First-principles data

Crystal  Symmetry  Functional  Result
FeGeSi₃₀  P1  G₀W₀@r²SCAN  G₀W₀ onset energy for fast impact ionization by hot electrons 4.06 eV; calculated G0W0 band gap used for the impact ionization rates 1.08 eV; hole energy at the onset of rapid impact ionization from G₀W₀ 3.1 eV; one-shot GW lifetime of electrons 15 eV above the bottom of the conduction band 0.44 fs
Ba₂CdAsP (150) surface  Cmc2₁  r2SCAN  surface energy per unit area 0.62 J/m2